DFT results

amorphous As2Se3, reaction As-Se + HF → As-F + H-Se of one molecule with one As-Se bond, at one 2.4 Å bond picked as typical, with the attacked As bonded to 3 Se, and the leaving Se to 2 As at an angle of 100° to the bond, in the product | r²SCAN+rVV10 (remark: a learned potential made the glass) | Bader charge of the attacked As 0.98 e | Bader charge of the leaving Se -0.03 e | Bader charge of the molecule's F -0.71 e | Bader charge of the transferred H -0.06 e